PBE+D3(BJ) gives CaF2 (Fm-3m) (remark: doubtful: it includes the strain energy of another functional's geometry) a formation energy from the elements of -4.00 eV/atom. Experimentally, CaF2 (Fm-3m) has a formation enthalpy of -1220 kJ/mol (298 K).

LDA gives Au4PbSiP2Bi2 (Amm2) (remark: doubtful: it includes the strain energy of another functional's geometry) a formation energy from the elements of 0.30 eV/atom.

PBE gives Ru2Mo2CN3 (P3m1, trigonal) a formation energy from the elements of 0.23 eV/atom.

MACE-MPA-0 (machine-learned potential) predicts that Pb6C5Ge (P31m, trigonal) has a formation energy from the elements of 1.26 eV/atom.

LDA predicts that magnesium metastannate (R32, rhombohedral) (remark: doubtful: it includes the strain energy of another functional's geometry) has a formation energy from the elements of -2.47 eV/atom.

r²SCAN gives indium(I) sulfide (Pn-3m, cubic) a formation energy from the elements of 0.36 eV/atom.

r²SCAN gives chalcopyrite SnCdSb2 (remark: doubtful: it includes the strain energy of another functional's geometry) a formation energy from the elements of -0.08 eV/atom.

r²SCAN gives Ga5CoY (P4/mmm, tetragonal) (remark: doubtful: it includes the strain energy of another functional's geometry) a formation energy from the elements of -0.45 eV/atom.

PBE gives TaRuBa2O6 (Fm-3m, cubic) a formation energy from the elements of -2.46 eV/atom.

MACE-MPA-0 (machine-learned potential) predicts that CdPb2 (I4/mmm, tetragonal) has a formation energy from the elements of 0.03 eV/atom.

PBE+U gives VMg2O4 (I4_1/amd, tetragonal) a formation energy from the elements of -2.81 eV/atom.

PBEsol gives AgS3 (Im-3m) a formation energy from the elements of 0.13 eV/atom.

r²SCAN gives Zr2PbBaO6 (P4/mmm, tetragonal) (remark: doubtful: it includes the strain energy of another functional's geometry) a formation energy from the elements of -3.16 eV/atom.

PBE predicts that CoVSi (F-43m, cubic) has a formation energy from the elements of -0.55 eV/atom.

PBE gives SnZnPAs (R3m, rhombohedral) a formation energy from the elements of -0.13 eV/atom.

r²SCAN gives CaHfSb2S2 (P4mm) a formation energy from the elements of -1.13 eV/atom.

PBE+D3 gives ZnSnCd2O4 (P4mm, tetragonal) a formation energy from the elements of -0.97 eV/atom.

PET-OMAD-S (machine-learned potential) gives Pt2In (Fd-3m, cubic) a formation energy from the elements of -0.21 eV/atom.

PBE+D3 predicts that InGa2AlO6 (R3) (remark: doubtful: it includes the strain energy of another functional's geometry) has a formation energy from the elements of -2.06 eV/atom.

r²SCAN predicts that Ni4TiSnO8 (F-43m) (remark: not the ground state) has a formation energy from the elements of -1.75 eV/atom.

PET-OMAD-S (machine-learned potential) predicts that MoWHf2Si8 (Cmm2, orthorhombic) has a formation energy from the elements of -0.46 eV/atom.

SevenNet-0 (machine-learned potential) gives W2S3Se (P-6m2, hexagonal) (P-6m2 order with 20% unlike pairs) (remark: doubtful: it includes the strain energy of another functional's geometry) a formation energy from the elements of -0.80 eV/atom.

PBE predicts that thallium arsenic selenide (R3m, rhombohedral) has a formation energy from the elements of -0.31 eV/atom.

PET-OMat-S (machine-learned potential) predicts that Cd3PAs (Cmme, orthorhombic) has a formation energy from the elements of 0.09 eV/atom.